PBE run on Mg-Ga compound MgGa4 (Cmmm, #65) finished: formation enthalpy = -0.06 eV/atom
r2SCAN run on Co3Al2Si2 (Cmmm) finished: formation enthalpy = -0.43 eV/atom
PBE run on Cs-Au-Hg compound Cs2Au2Hg (P-4m2, #115) finished: formation enthalpy = -0.27 eV/atom
r2SCAN run on Rb2Ge4O9 (C2/m) finished: formation enthalpy = -1.78 eV/atom
r2SCAN run on Th-Ru-Sn compound Th2Ru2Sn (Cmmm, #65), NM calculation finished: formation enthalpy = -0.61 eV/atom
HSEsol run on TlI-type silver chloride (Cmcm, #63) finished: formation enthalpy = -0.54 eV/atom; vs observed: AgCl (NaCl type, Fm-3m): formation enthalpy -0.653 eV/atom
r²SCAN+rVV10 run on UOCl3 (P4_2/mnm, #136) finished: formation enthalpy = -2.43 eV/atom; vs observed: UOCl3 (phase not stated): formation enthalpy -284.2 kcal/mol (298 K)
r2SCAN run on ReSiO4 (Cmcm, #63) finished: formation enthalpy = -2.05 eV/atom
r2SCAN run on TlSc2F7 (thallium scandium fluoride) (I4/mmm, #139) finished: formation enthalpy = -3.73 eV/atom
r2SCAN run on cubic Laves phase Ni2Np finished: formation enthalpy = -0.31 eV/atom
HSE06 run on ZnLi6ON2 (R-3m, #166) finished: formation enthalpy = -0.81 eV/atom
PBE run on TaOI2 (C2/m, #12) finished: formation enthalpy = -1.32 eV/atom
r²SCAN+U run on RuNiSbO6 (P4_2nm, #102) finished: formation enthalpy = -1.38 eV/atom
r²SCAN+rVV10 run on Pb3EuCl8 (R-3m) finished: formation enthalpy = -1.71 eV/atom
r²SCAN+rVV10 run on Th2TeI2 (R-3m) finished: formation enthalpy = -1.19 eV/atom
optB86b-vdW run on PbPdF4 (lead palladium fluoride) (I4/mcm, #140) finished: formation enthalpy = -1.87 eV/atom